Simulation summary

| formula | space group | case | method | result |
|---|---|---|---|---|
| monoclinic Sn₂GeSe₆ | C2/m, #12 | - | PET-OMat-S+D3(BJ) (machine-learned potential) | shear modulus (Hill average) 14.63 GPa; Young's modulus (Hill average) 37.98 GPa; Poisson's ratio (Hill average) 0.298 |
| In3PSb2 | P3m1 | - | DFT (PBEsol) | formation energy -0.07 eV/atom |
| M'-YTaO₄ | P2/c, #13 | - | DFT (PBE) | shortest distance between two atoms 1.881 Å |
| Al4N3P | P-43m | neutral H interstitial, 64-atom cell | DFT (r2SCAN) | largest shift of a host atom 0.845 Å |
| tetragonal cadmium oxide (CdO) | P4₂/mnm, #136 | (100) surface, thickness t = 9.2 Å | DFT (PBEsol) | ionization energy 5.63 eV |
| TaWMoP3 | Amm2 | - | DFT (r2SCAN) | formation energy -0.70 eV/atom |
| orthorhombic PbGe₃O₈ | Immm, #71 | Ga replacing Ge (site 2 of 2), sublattice concentration 1/6 | DFT (PBEsol) | lattice constant a 6.083 Å; lattice constant b 6.435 Å; lattice constant c 6.554 Å; mean distance from the doped site to its 6 nearest neighbours 1.983 Å; change in volume per atom 1.080 % |
| monoclinic Li₃AlGa₂S₃Se₃ (010) | Cm, #8 | thickness t = 5.5 Å | HSE06@PBE | computed band gap 2.60 eV |